formula; case; theory; remark; ΔE of reaction with adsorbates at infinite separation [eV]
the reaction SiH3CH3* → CH3* + SiH3* on Si-terminated tetragonal WSi2(112) precovered with 4.0 N(CH3)2 per nm²; 1.24 nm² cell; optB88-vdW//rev-vdW-DF2; not checked against measurements; -0.44